First-principles data

crystal & system & functional & remark & result \\
\hline
La$_2$Si$_2$O$_7$ (amorphous) & reaction La-O + HBr → La-Br + H-O of one molecule with one La-O bond, at one 2.64 Å bond picked as typical, with the attacked La bonded to 8 O, and the leaving O to 1 Si and 3 La at angles of 94°, 98° and 113° to the bond, before the molecule comes & r2SCAN+rVV10 & a learned potential made the glass & Bader charge of the attacked La 2.22 e; Bader charge of the leaving O -1.56 e \\
La$_2$O$_3$ (amorphous) & reaction La-O + H2O → La-OH + H-O of one molecule with one La-O bond, at one 2.45 Å bond picked for a low transition state, with the attacked La bonded to 6 O, and the leaving O to 4 La at angles of 91°, 102° and 152° to the bond, at the transition state & r2SCAN+rVV10 & a learned potential made the glass; other bonds change too; the attacked bond doesn't fully break & Bader charge of the attacked La 2.12 e; Bader charge of the leaving O -1.38 e; Bader charge of the molecule's O -1.38 e; Bader charge of the transferred H 0.61 e \\